First-principles data

We ran r²SCAN on Ca₄PtAg₃ (Pm, No. 6) and found that its volume is 25.5 Å3/atom. We ran r²SCAN on Cs2Ce(PO4)2 (P-3m1) and found that its volume is 20.4 Å3/atom. We ran r²SCAN on Ca2Pb (Pnma) and found that its volume is 32.6 Å3/atom. When Ti₅VRu₄ (P4/mmm, No. 123) is calculated with r²SCAN, the volume is 14.7 Å3/atom. We ran r2SCAN+rVV10 on MnZrSe₃ (P2₁/m, No. 11) and found that its volume is 23.3 Å3/atom. We ran r2SCAN+U on RbCaNpBr₆ (P3̄1c, No. 163) and found that its volume is 40.5 Å3/atom. When Sr₂CoSnO₆ (P4/mmm, No. 123) is calculated with r2SCAN+U, the volume is 12.4 Å3/atom. When BaMgPt₂In (I4̄m2, No. 119) is calculated with r²SCAN, the volume is 23.4 Å3/atom.